r2SCAN meta-GGA predicts that CuNi<sub>3</sub>S<sub>4</sub> in No. 215 has a volume of 16.2 Å³ per atom. r2SCAN meta-GGA gives La<sub>4</sub>AsTe<sub>7</sub> in No. 115 a volume of 31.4 Å³ per atom. DFT (PBEsol) gives CeCoSb<sub>2</sub> in No. 129 (biaxial ε<sub>∥</sub> = -0.8%, (110) plane) a volume of 21.5 Å³ per atom. PBEsol+SOC gives rock-salt CoO in No. 225 (biaxial ε<sub>∥</sub> = +0.8%, (110) plane) (remark: not the ground state) a net moment of 1.32 μB per atom. HSE06+D3 gives HfMo<sub>2</sub>Se<sub>8</sub> in No. 164 (remark: doubtful: two programs disagree under rVV10) a density of 5.199 g/cm³ and a lattice constant c of 6.595 Å. DFT (PBEsol) predicts that BaSrAu3Ge4As in Pmm2 (remark: without LO-TO splitting) has a top optical phonon of 194 cm⁻¹. MACE-MPA-0 (machine-learned potential) gives Mg<sub>6</sub>Zr<sub>3</sub>Sc<sub>5</sub> in No. 38 (25% unlike-species pairs, Amm2 ordering) a volume of 23.5 Å³ per atom. MACE-MPA-0 (machine-learned potential) gives Fe7Ni in Pmmm (-0.75% biaxial strain in the (001) plane) an energy relative to the unstrained cell of 1.564 meV/atom and a mean in-plane stress, positive in tension of -2.845 GPa. PET-MAD-S 1.6 (machine-learned potential) gives In<sub>7</sub>P<sub>2</sub>AsSb<sub>4</sub> in No. 160 a lowest optical phonon at the zone centre (negative if imaginary) of 20.74 cm⁻¹. GW (G₀W₀@r²SCAN) gives AgTlMnTe2 in F222 (at 1 GPa) a calculated band gap of 1.37 eV. r2SCAN meta-GGA gives HgMg4S5 in I-4 (+4.5% uniaxial strain along [110]) a volume of 23.4 Å³ per atom. HSE06 hybrid DFT predicts that KSbTe<sub>2</sub> in No. 160 has an energy of formation of -0.56 eV per atom. DFT (PBEsol) predicts that HgGa<sub>2</sub>O<sub>2</sub>Se<sub>2</sub> in No. 1 (remark: doubtful) has a mean electronic relative permittivity of 7.793 and a long-wavelength refractive index (mean over directions) of 2.792. HSE06 hybrid DFT gives Fe3Ge in Pm-3m (spins parallel) a calculated band gap of 0.00 eV. MACE-MPA-0 (machine-learned potential) gives Pb2Zn2SSe3 in R3m an energy of formation of -0.52 eV per atom. DFT (PBEsol) gives BaPbHgO<sub>2</sub>Br<sub>2</sub> in No. 8 a bulk modulus of 35 GPa. DFT-LDA gives TiAu<sub>4</sub> in No. 87 (biaxial ε<sub>∥</sub> = -1%, (001) plane) (remark: doubtful: the average over energy may be far from the value at the Fermi level itself, and can even change the other way) a density of states within about 0.2 eV of the Fermi level of 0.730 states/eV per atom. r2SCAN meta-GGA predicts that Ba2Au3In4Ga in P-4m2 (-1.5% biaxial strain in the (100) plane) has a density of states within about 0.2 eV of the Fermi level of 0.497 states/eV per atom and a mean in-plane stress, positive in tension of -1.608 GPa. DFT (PBEsol) gives KUO<sub>3</sub> in No. 221 a net moment of 0.20 μB per atom. r2SCAN meta-GGA gives Ca<sub>2</sub>Cu<sub>3</sub>AlGe<sub>4</sub> in No. 115 an energy of formation of -0.42 eV per atom. PET-OMat-S (machine-learned potential) predicts that K<sub>2</sub>NiH<sub>4</sub> in No. 139 has a bulk modulus of 15 GPa. DFT (PBEsol) predicts that Ca<sub>2</sub>MgO<sub>3</sub> in No. 164 has an energy of formation of -2.92 eV per atom. HSE06 hybrid DFT predicts that Ge5S2Se8 in C2/m (on the lattice of Sn5S2Se8) has a calculated band gap of 0.64 eV. G0W0+BSE predicts that Ga<sub>5</sub>H<sub>9</sub> in No. 107 (under 2 GPa) has a median energy of the optical transitions of 5.319 eV. MACE-MPA-0 (machine-learned potential) gives TaCu in No. 63 (remark: doubtful: it relaxed to a cell whose proportions differ from the given one's by over 8%) a bulk modulus of 153 GPa. revTPSS predicts that Nd2FeCoO6 in P4/mmm (at 15 GPa) (remark: doubtful: the cells may be in different spin or electronic states, so their differences needn't come from the stated change) has a net moment of 0.91 μB per atom. HSE06 hybrid DFT gives GaAl3BAs5 in R3m (R3m order with 21% unlike pairs) a density of 4.231 g/cm³, a mean distance to the nearest neighbour of 2.338 Å, a lattice constant a of 3.893 Å and a lattice constant c of 96.20 Å. DFT (PBEsol) gives IrRh<sub>6</sub>Zn in No. 123 a lowest optical phonon at the zone centre (negative if imaginary) of 127.3 cm⁻¹. HSE06 hybrid DFT predicts that CeRuSbO in No. 129 (in the unit cell of CeRuAsO) has a calculated band gap of 0.00 eV. DFT (PBEsol) predicts that La2Zn5In3 in P-4m2 (remark: doubtful) has a density of states within about 0.2 eV of the Fermi level of 0.342 states/eV per atom. DFT (PBEsol) predicts that Zr3Pt2NiGe3 in P3m1 (+0.5% biaxial strain in the (11-20) plane) (remark: doubtful) has a mean electron mass of 1.13 electron masses. MS-PBEl gives BaCaMnO4 in I4mm (remark: doubtful: it includes the strain energy of another functional's geometry) an energy of formation of -2.43 eV per atom.